Computed values

| compound | space group | theory | remark | formation energy [eV per atom] |
|---|---|---|---|---|
| Ag1 Al2 Cu1 Ni2 | Amm2 | PBEsol | - | -0.14 |
| C2 Ge1 Sn3 | Imm2 | rev-vdW-DF2 | - | 0.66 |
| Na3 Se4 Y1 Zn1 | P-43m | PBE | - | -0.97 |
| SbTe3 | R3m | PET-MAD-S 1.6 (machine-learned potential) | - | 0.09 |
| Sc2In2AlGaN6 | Pm | PW91 | doubtful: it includes the strain energy of another functional's geometry | -0.70 |
| Cu1 Ga1 S1 Se1 | Pmm2 | PBEsol | - | -0.52 |
| Mo1 O6 Te1 | P4mm | PBE | - | -1.32 |
| VSn2S3Se3 | P3m1 | PBE+D3(BJ) | - | -0.50 |
| Pb3Si3C2 | P3m1 | LDA | - | 0.33 |
| Ga1 N3 Sc1 Y1 | P3m1 | PET-OMAD-S+D3(BJ) (machine-learned potential) | - | -1.44 |
| Cd6SSe3Te2 | P3m1 | LDA | - | -0.47 |
| Bi2 O8 Os1 Ta1 | I-4 | PBE | - | -1.52 |
| antimonic sulfide | C2/m | PBEsol | - | 0.06 |
| InCrO3 | R3c | r²SCAN+rVV10 | doubtful: it includes the strain energy of another functional's geometry | -2.16 |
| Hg2 Se1 Te3 Zn2 | Pmm2 | PW91 | doubtful: it includes the strain energy of another functional's geometry | -0.35 |
| Al10 Ni2 Tb1 | Cmcm | PBE | - | -0.33 |